{"compound": "low-density non-crystalline InGaZnO4 (mass density 4.75 g/cm³)", "system": "Ga atom (bonded to 5 O; 2.73 Å from the defect) at an O vacancy (charge +2; the missing O was bonded to 3 In and 1 Ga; nearest metals In at 2.4 Å, In at 2.6 Å, Ga at 2.7 Å, In at 3.0 Å and Zn at 3.6 Å)", "method": "HSE06 on r²SCAN geometries", "remark": "such values missed their lab check; a learned potential made the glass; the structure isn't a minimum in HSE06; includes a lasting rearrangement of the glass", "⁷¹Ga quadrupolar coupling constant C_Q [MHz]": -21.9}